{"formula": "Cs₂KPuBr₆", "sg": "Fm-3m", "xc": "r2SCAN+rVV10", "conduction-band effective mass [m_0]": 42.00}